Calculated properties

Crystal	Space group	System	Functional	Remark	Result
BaAu2S2	I41/amd	light: 405, lifetime: 1, gap: HSE06, bands: semilocal	AMSET (on r2SCAN's bands)	-	electron mobility in the cell 17.7 cm2/V·s; μh in the photovoltaic cell 6.0 cm2/V·s
chalcopyrite magnesium germanium arsenide	-	light: sun, lifetime: 1, gap: HSE06, bands: semilocal	AMSET (on r2SCAN's bands)	-	electron mobility in the cell 2227.5 cm2/V·s; μh in the photovoltaic cell 381.0 cm2/V·s
CsBiSe2	C2/c	light: 520, lifetime: 1, gap: HSE06, bands: semilocal	AMSET (on r2SCAN's bands)	-	electron mobility in the cell 6.6 cm2/V·s; μh in the photovoltaic cell 0.8 cm2/V·s
tetragonal Ga4AlAs5	I-4	-	AMSET (on r2SCAN's bands)	-	electron mobility in the cell 4366.4 cm2/V·s; μh in the photovoltaic cell 289.6 cm2/V·s
tetragonal AgZn2InSe4	I-4	light: sun, lifetime: 1, gap: HSE06, bands: semilocal, shift: -0.25	AMSET (on r2SCAN's bands)	with an input set by hand	electron mobility in the cell 694.2 cm2/V·s; μh in the photovoltaic cell 41.6 cm2/V·s
orthorhombic TlPb2BiO4	Cmm2	-	AMSET (on r2SCAN's bands)	-	electron mobility in the cell 96.1 cm2/V·s; μh in the photovoltaic cell 9.7 cm2/V·s
orthorhombic KMgZnSbTe	Pnma	light: 638, lifetime: 1, gap: HSE06, bands: semilocal, shift: 0.62	AMSET (on r2SCAN's bands)	with an input set by hand	electron mobility in the cell 61.3 cm2/V·s; μh in the photovoltaic cell 35.5 cm2/V·s
monoclinic Rb7K2Pt2C4I5	C2/m	light: sun, lifetime: 1, gap: HSE06, bands: semilocal, hole mobility: 1	AMSET (on r2SCAN's bands)	with an input set by hand	electron mobility in the cell 13.2 cm2/V·s